DFT results

fluorine incorporated in place of oxygen in an amorphous In-Ga-O network (In-to-Ga ratio of 1 to 2) (on O site, pre-defect bond distances to Ga/In/In = 1.83/2.06/2.15 Å) was studied in HISS (remark: a learned potential made the glass; not checked against measurements; one site in one model; it settled at another place or with other bonds; includes a lasting rearrangement of the glass), where its Fermi level, counted upwards from the conduction band minimum, at which the ion takes two electrons and parts into a neutral O vacancy and a distant ion (charge +1) equals -0.23 eV. SiH3CH3 adsorbed on Si-terminated C54-TiSi2(111) precovered with 17.6 Ti per nm² (1.36 nm² cell) was studied in rev-vdW-DF2 (remark: this method missed its lab check on clean surfaces; the program warned about an electronic state; an adsorbed state may be short-lived; it may split as it lands; it binds differently on the clean surface), where its change in adsorbate binding energy from the clean surface (positive = weakened, negative = strengthened) equals -1.78 eV. Within DFT (r2SCAN), interstitial H in amorphous In-Ge oxide (In:Ge = 5:1) (155-atom sample no. 4, Fermi level at the conduction band minimum, against ½H2) (remark: a learned potential made the glass; the activation energy is too high, to judge by measurements on In-Ga-Zn oxides) is found to have a ΔEf(min) + ΔEm(long-range) for charge state +1 of -0.40 eV. the aqueous cleavage of the Si-C bond of Si(OH)-CH2 at a corner of the cage Si4(CH2)6, whose other corners bear H (a cluster model of SiC) by water (3 additional explicit water molecules, pure water, associative pathway, not the lowest one found) was studied in r²SCAN-D4/SMD//B3LYP-D4 (remark: this method missed its lab check), where its largest free energy barrier at 25 °C measured from the reactants or any preceding minimum equals 198.3 kJ mol⁻¹.